Simulation summary

Calculations on SrNi2TeO6 in R3 with r²SCAN+U yield a ΔE to next VB (same spin) of 0.06 eV.
With r²SCAN, we obtain for alpha-Ce2S3 in Pnma a n(Ce 5d) per atom summed over filled states of 1.7, a n(Ce 4f) per atom summed over filled states of 1.1, an occupied Ce 4f band center relative to the Fermi level of -0.53 eV, a n(S 3p) per atom summed over filled states of 4.6 and an occupied S 3p band center relative to the Fermi level of -3.25 eV.
With HSE06, we obtain for CoMnN2 in R3m a computed single-spin-channel band gap of 1.49 eV.
Calculations on RbAcVS4 in P21/m with r²SCAN+rVV10 yield a first-neighbor distance r(V–S) of 2.18 Å, a first-neighbor distance r(Ac–S) of 3.01 Å and a first-neighbor distance r(Rb–S) of 3.42 Å.
With r²SCAN+rVV10, we obtain for Hg$_3$Cs$_2$S$_4$ in Ibam a distance to the convex hull of 0.0 meV atom⁻¹, an atomization energy per atom of 2.54 eV/atom, a ρ$_{calc}$ of 6.33 g/cm3 and a DFT+SOC formation energy of -0.759 eV/atom.
With r²SCAN+rVV10, we obtain for CaIn4Bi2 in P21/c a Bader partial charge averaged over Ca sites of 1.36 e, a Bader partial charge averaged over In sites of -0.06 e and a Bader partial charge averaged over Bi sites of -0.57 e.
With r²SCAN, we obtain for Hf2ZnC in R3m a λ at the reflectance dip of 420 nm and a R at the reflectance dip of 33 %.
With r²SCAN+rVV10 shifted to the HSE06 gap, we obtain for PdCuTlCl$_6$ in C2 a long-wavelength index of refraction of 2.32, an electronic dielectric constant of 5.37, a real part of the complex refractive index at 589 nm of 2.79, a long-wavelength birefringence of 0.182, an optical birefringence at 589 nm of 0.522 and a direct optical absorption onset E$_{onset}$ at 1 μm⁻¹ of 1.58 eV.